DFT results

Task: estimate the ωB97M-V/SMD//B3LYP-D4 result for the aqueous cleavage of the Sn-O bond of Sn(OH)3-OSn(OH)3 (a cluster model of SnO2) by F⁻ (3 further explicit waters, etchant at 1 mol/L, a path on which the metal first binds the new group) (remark: this method missed its lab check; includes the metal's uptake of water; the metal may hold too few waters; forms with a further bridge, which can be much lower, were left out).
Answer: relative electronic energy of TS1 (Sn–F formation and H transfer, separated reactants set to zero) -144.6 kJ mol⁻¹, INT electronic energy vs. separated reactants (non-water ligand added to metal, target bond unbroken) -207.0 kJ mol⁻¹ and electronic energy of TS2 (Sn-O bond cleavage) relative to the separated reactants -161.0 kJ mol⁻¹

Task: estimate the ωB97M-V/SMD//B3LYP-D4 result for the aqueous cleavage of the Si-C bond of SiF3-CH2Cl (a cluster model of a low-k film, as made or after a plasma) by HF2⁻ (1 M etchant, 3 more waters treated explicitly, associative channel) (remark: this method missed its lab check; no saddle was found, so a constrained structure stands in for it).
Answer: electronic energy change from the separated reactants to the first transition state (forming the Si-F bond) -21.7 kJ mol⁻¹